First-principles data

MoLa3O6 (space group R-3), (01-12) face, on: anion
functional: r²SCAN+U
H adsorption energy at an anion site: -0.60 eV

chalcopyrite ZnGeP2 (space group I-42d)
functional: r²SCAN
shear modulus G: 55 GPa
tensile modulus: 136 GPa

Au8Mn (space group I4/mmm), (3 0 1) face, slab: large
functional: r²SCAN
E_ads(O) from r2SCAN: 1.12 eV

GaIr2Tb2 (space group C2/c)
functional: r²SCAN
ΔH_f: -1.0 eV atom⁻¹

SnSc5 (space group Cmcm), (3 1 0) face
functional: r²SCAN
surface energy σ: 1.2 J/m²

InAg4Li4 (space group P-3m1)
functional: r²SCAN
mass per unit volume: 6.49 g/cm^3
signed distance to the hull of all other phases (positive above): 34 meV per atom
cohesive energy E_c: 2.43 eV atom⁻¹
electronic density of states at the Fermi level N(E_F): 0.31 per eV per atom

InZnPt6 (space group P4/mmm)
functional: r²SCAN
mass per unit volume: 18.12 g/cm^3
signed distance to the hull of all other phases (positive above): 6 meV per atom
cohesive energy E_c: 5.14 eV atom⁻¹
electronic density of states at the Fermi level N(E_F): 0.80 per eV per atom

PbHf2O5 (space group Cmmm)
functional: G0W0@r²SCAN (with r²SCAN's spin-orbit coupling added)
theoretical min. direct gap (G0W0, incl. SOC): 2.80 eV
theoretical difference between the direct and fundamental band gaps (G0W0+SOC): 0.10 eV

ZrAgCsTe3 (space group Cmcm), (0 1 0) face
functional: r²SCAN+rVV10
work function φ: 2.1 eV

ZnTi4N2 (space group P63/mmc)
functional: r²SCAN
mean atomic volume: 13 A^3/atom

Ti4Ca4O11 (space group P1)
functional: r²SCAN
mass per unit volume: 3.89 g/cm^3
signed distance to the hull of all other phases (positive above): 56 meV per atom
cohesive energy E_c: 6.37 eV atom⁻¹
electronic density of states at the Fermi level N(E_F): 0.22 per eV per atom

BeCo5Fe2 (space group Pbam), (0 4 1) face
functional: r²SCAN
work function φ: 4.9 eV

CdCu2GeTe3Se (space group Cm), interstitial Na atom
functional: the study of a defect (r²SCAN+rVV10, against HSE06's band edges)
ΔH_f of the defect at E_F = E_VBM + E_g/2 in its most favorable growth limit: 1.25 eV
energy to form the interstitial from its elemental reservoir at a mid-gap Fermi level: -0.69 eV

Ni21La2B6 (space group Fm-3m)
functional: r²SCAN
total magnetic moment per atom: 0.0 μB/atom

Sr2NaO (space group Cmme)
functional: r²SCAN
K_0: 13 GPa

Rh5Sc6 (space group I4/mmm)
functional: r²SCAN
ΔH_f: -1.0 eV atom⁻¹

Ag3Ca4Li (space group Pmm2)
functional: GGA-PBEsol
mass per unit volume: 3.83 g/cm^3
signed distance to the hull of all other phases (positive above): 24 meV per atom
electronic density of states at the Fermi level N(E_F): 0.63 per eV per atom

Ta2LaSrO3N3 (space group Pc)
functional: HSE
theoretical minimum direct band gap: 2.09 eV
theoretical SOC-corrected band gap: 2.03 eV

W8Ta7Mg (space group P-43m), spin-paired calculation
functional: r²SCAN
mean atomic volume: 17 A^3/atom

Nb5HfC6 (space group C2/m), (1 3 1) face
functional: r²SCAN
work function φ: 3.5 eV

PdZrSi (space group Pnma), (2 1 0) face
functional: GGA-PBEsol
surface energy σ: 2.0 J/m²

chalcopyrite SnMgAs2 (space group I-42d)
functional: HSE
bulk modulus calculated with the HSE06 hybrid functional: 53 GPa
shear modulus (HSE06): 25 GPa
elastic modulus E at the HSE06 level: 66 GPa

SnMgAsP (space group I212121)
functional: r²SCAN
minimum anti-site pair energy: 0.85 eV

AgCu2La2 (space group P4/mbm)
functional: r²SCAN
shear modulus G: 14 GPa
tensile modulus: 38 GPa

Cu2ZnGeTe4 (space group I-4), (110) surface
functional: r²SCAN+rVV10
surface energy σ: 0.6 J/m²

α-NbO2 (space group I41/a), start: r²SCAN
functional: GW (G0W0@r²SCAN)
theoretical electronic band gap: 1.2 eV
observed: band gap = 0.88 eV

Ga4Sb3As (space group I-42m), interstitial S atom
functional: the study of a defect (r²SCAN+rVV10, against HSE06's band edges)
ΔH_f of the defect at E_F = E_VBM + E_g/2 in its most favorable growth limit: 2.49 eV
energy to form the interstitial from its elemental reservoir at a mid-gap Fermi level: 1.35 eV

Zn5TeS4 (space group R3m)
functional: r²SCAN+rVV10
mass per unit volume: 4.61 g/cm^3
signed distance to the hull of all other phases (positive above): 54 meV per atom
cohesive energy E_c: 3.15 eV atom⁻¹

LiNbO3-type MgTiO3 (space group R3c), (10-14) surface
functional: r²SCAN
surface energy σ: 1.5 J/m²

ZnLa2BaO5 (space group I4/mcm), (0 0 1) face
functional: the study of adsorption in HSE06+D4 (starting from r²SCAN's structures)
ΔE_F* (HSE06+D4): -0.378 eV

Nb8SrO14 (space group Pbam), interstitial Cu atom
functional: r²SCAN
remark: may include the filling of a band
single-atom copper binding energy in the host: -2.32 eV

lithium indium tungstate (LiInW2O8) (space group C2/c)
functional: r²SCAN
ΔH_f: -2.3 eV atom⁻¹